DFT results

* wurtzite GaN (space group P63mc), Al on Ga's site next to Si on Ga's site, charge +1, Cs symmetry, local vibrational mode: the 3rd highest of 9 found about its light atoms, mainly a stretch of N-Si: r2SCAN (remark: further local modes may be missing; may lie within the host's longitudinal optical band) normalized kinetic energy distribution (KED) weight in the mode for a neighboring N atom 1.78 Å away from the defect's Si 0.55, KE(defect Si)/KE(mode) 0.19, normalized kinetic energy distribution (KED) weight in the mode for a neighboring N atom 1.88 Å away from the defect's Al 0.02
* Ge, (As(Ge) + N(Ge)) complex, at the measured lattice, charge 0, C3v symmetry, local vibrational mode: the only one, 2-fold degenerate: r2SCAN KE(defect N)/KE(mode) 0.92, squared amplitude of the normalized mass-weighted eigenvector on a Ge atom 1.94 Å from the defect N, largest of 3 such values 0.03, mode KE fraction on one Ge at 1.94 Å from defect N (2nd highest of 3 values) 0.03, squared amplitude of the normalised mass-weighted eigenvector on a Ge atom 1.94 Å from the defect N, 3rd largest of 3 such values 0.03
* HfZrO4 (space group No. 7), (N(O) + W(Hf)) complex, polar orthorhombic phase, Hf and Zr in alternate (001) planes, charge +3, at a 3-fold site of O, C1 symmetry, local vibrational mode: the highest of 2, mainly a stretch of W-N: r2SCAN (remark: the structure may be metastable in r2SCAN) KE(defect N)/KE(mode) 0.81, normalized kinetic energy distribution (KED) weight in the mode for a neighboring O atom 1.46 Å away from the defect's N 0.07, kinetic energy fraction of the mode localized on a W neighbor at 1.86 Å from the defect N 0.03
* 4H-SiC (space group No. 186), (Sc(Si) + Si(C)) complex, 4H polytype, charge +3, Cs symmetry, local vibrational mode: the 2nd highest of 3, mostly of atoms other than the defect's Si, in a phonon gap: r2SCAN kinetic energy fraction of the mode localized on a C neighbor at 1.88 Å from the defect Si 0.33, modal KE fraction (nearby C, higher value of 2) 0.21, kinetic energy fraction of the mode localized on a C neighbor at 1.89 Å from the defect Si 0.10, fraction of the mode's kinetic energy on one Si atom 2.44 Å from the defect Si atom 0.05, fraction of the mode's kinetic energy on a nearby C atom (smaller contribution of 2 such atoms) 0.03